Sr4SbBr5 (Immm) by r2SCAN+rVV10 with independent particles and HSE06's gap, at long wavelengths => IPA birefringence Δn(0) in the static limit 0.068, static refractive index in the independent-particle approximation 2.03
alpha-Cs3Sb2Cl9 (P-3m1) by r2SCAN+rVV10 with independent particles and HSE06's gap, at long wavelengths => IPA birefringence Δn(0) in the static limit 0.001, static refractive index in the independent-particle approximation 1.99